First-principles data

polar orthorhombic (Pca21) ZrO2 with V on 12.5% of the cation sites and N on 6.25% of the anion sites, zero stress, single Zr28V4O60N4 SQS, single domain, axis 1 ∥ long axis, axis 3 ∥ P (fluorite reference)
functional: r²SCAN+rVV10
remark: not checked against measurements; the polar phase is strongly distorted; a more distorted form of the stress-free polar phase is lower
elastic stiffness coefficient c44 (Voigt notation): 71 GPa
elastic stiffness coefficient c55 (Voigt notation): 41 GPa
elastic stiffness coefficient c66 (Voigt notation): 82 GPa